bilayer of ZrSSe (Se-Zr-S from the bottom) on GaSe in AbbA AbC stacking, site order bottom to top, uppercase = anion, coherently strained layers | HSE06-D3(BJ) on r2SCAN+rVV10 geometries (remark: not checked against measurements; sensitive to the layer spacing, which this method didn't relax) | stacking energy relative to AbbA BcA 117.04 meV per unit cell
parallel bilayer of CdI2-type ZnCl2 on GaS in AbbA CaB stacking, site order bottom to top, uppercase = anion, coherently strained layers | r2SCAN+rVV10 (remark: not checked against measurements) | stacking energy relative to AbbA BcA 0.79 meV per unit cell | perpendicular distance between facing atomic planes of neighbouring layers 3.164 Å | electrostatic potential jump from the vacuum below to the vacuum above 79.6 mV | rigid-layer breathing mode frequency 32.4 cm-1 | bottom-to-top interlayer electron transfer Δn -2.14 ×10¹² cm⁻²
bilayer of PtSSe (S-Pt-Se from the bottom) on GaS with its upper layer shifted 1/6 of the cell's long diagonal from AbbA AbC stacking, stacking letters from the bottom up, uppercase anions and lowercase cations, common strained lattice, AbbA BcA at a shift of 1/3 | r2SCAN+rVV10 (remark: not checked against measurements) | stacking energy relative to AbbA BcA 53.73 meV per unit cell | perpendicular distance between facing atomic planes of neighbouring layers 3.466 Å | electrostatic potential jump from the vacuum below to the vacuum above 625.0 mV